| Compound | Space group | Theory | ΔEf [eV atom⁻¹] | expt. |
|---|---|---|---|---|
| CuSr2O2Cl | R-3m, rhombohedral | r2SCAN | -2.4 | - |
| Sr5P4 | Cmce | r2SCAN+rVV10 | -1.3 | - |
| SnCsSe2S | P-1, triclinic | r2SCAN+rVV10 | -0.8 | - |
| MnOF | C2/m, monoclinic | r2SCAN+U | -2.4 | - |
| Cu2HgSiS4 | I-42m | r2SCAN | -0.5 | - |
| ScCuSrS3 | Cmcm, orthorhombic | r2SCAN | -1.9 | - |
| TiZr2Ba3O9 | P-3m1, trigonal | r2SCAN | -3.5 | - |
| C9H18S2Te | P21, monoclinic | r2SCAN+rVV10 | -0.1 | - |
| CeKGeSe4 | P21, monoclinic | r2SCAN+rVV10 | -1.3 | - |
| InCl3 | C2/m | r2SCAN+rVV10 | -1.5 | formation enthalpy = -128.5 kcal/mol (298 K) |
| BaRh2P4O14 | P-1, triclinic | r2SCAN | -2.2 | - |
| Zn5Te4S | Imm2 | r2SCAN+rVV10 | -0.6 | - |
| Al3Ca3N5 | P-1, triclinic | r2SCAN | -1.4 | - |
| ZnMg3O4 | Pm-3m, cubic | r2SCAN | -2.6 | - |
| Nb2Se | C2/m, monoclinic | r2SCAN | -0.6 | - |
| Be(H2PO2)2 | P41212 | r2SCAN+rVV10 | -1.5 | - |
| Sr2BaS3 | P-3m1, trigonal | r2SCAN+rVV10 | -2.5 | - |